1. MgGa2 in P63/mmc, (0001) surface, ending in Mg over Ga: r2SCAN vacuum work function 3.4 eV
2. rhombohedral AlF3, Ta interstitial: r2SCAN with HSE06 band edges acceptor ionization energy (0/-) 9.25 eV, (0/-) CTL below the CBM 1.26 eV, (-/2-) CTL above the VBM 9.38 eV, (-/2-) CTL below the CBM 1.13 eV
3. FeSi-type RuGe, In atom occupying a Ge lattice site: r2SCAN with HSE06 band edges acceptor ionization energy (0/-) 0.01 eV, (0/-) CTL below the CBM 0.60 eV
4. Lu2Si2O7(101) surface in P43212, top layer O, then O: r2SCAN surface relaxation Δz of the outer O atoms (relative to the slab center, outward positive) -0.08 Å
5. CaZn2Si2(101) surface in I4/mmm, top layer Ca, then Zn and, on the other side, top layer Zn, then Si: r2SCAN mean E_surf 0.98 J m⁻², mean direction-averaged surface stress (tensile positive) 1.4 N/m
6. CsCl-type CsCl, Cs vacancy hopping, q = -1: CCSD(T) embedded in RPA+ (remark: not checked against measurements) 1NN hop barrier (d = 4.14 Å) 0.37 eV
7. AgZn2AlS4 in I-42m, Sr atom occupying an Ag lattice site: r2SCAN with HSE06 band edges (+/0) CTL above the VBM 3.04 eV, donor ionization energy (+/0) 0.04 eV
8. RhSbBr6 in C2: r2SCAN+rVV10 layer exfoliation energy 12.7 meV Å⁻², E_exfol/atom 62 meV per atom, monolayer ionization energy 6.33 eV
9. monoclinic HfO2 in P21/c, F on O's site next to Y on Hf's site: HSE06 (+/0) CTL above the VBM 0.23 eV, donor ionization energy (+/0) 5.45 eV, acceptor ionization energy (0/-) 5.64 eV, (0/-) CTL below the CBM 0.05 eV
10. Sr(NO2)2·H2O(100) surface in P21, top layer 2 O (out of O2H), then 2 N (out of N2O), O (out of N2O), N, H (out of O2H) and 2 O, from the bulk band edges: HSE06 CBM depth below vacuum 4.0 eV
11. MgBe2Te3 in Cc, Al atom occupying a Be lattice site, Wyck. 4a, frac. coords. 0.5 0.24 0.99: HSE06 (remark: further charges may be stable) (+/-) CTL above the VBM 2.31 eV, (+/-) CTL below the CBM 0.45 eV
12. Rb2ZrF6(01-11) surface in P-3m1, top layer 2 F, then F, from the bulk band edges: HSE06 CBM depth below vacuum 1.3 eV
13. HfZrO4 in Pc, Sr–Ga defect pair (Sr_Hf–Ga_Hf), ordered alloy structure: r2SCAN (remark: the host may rearrange around Ga_Hf–Sr_Hf(-1)) metastable (-/2-) CTL above the VBM 1.12 eV
14. CaMn(CO3)2(0001) surface in R-3, top layer a half-occupied layer of Mn, then CO3, from the bulk band edges: r2SCAN+U CBM depth below vacuum 0.8 eV
15. AgGaTeSe in Cc, Ag vacancy, in the growth that favours it most: r2SCAN+rVV10 with HSE06 band edges formation energy for EF in the middle of the band gap 0.04 eV
16. Cd0.938Rh0.062Se in P63mc, random alloy: r2SCAN+rVV10 atomic volume 28 Å³ per atom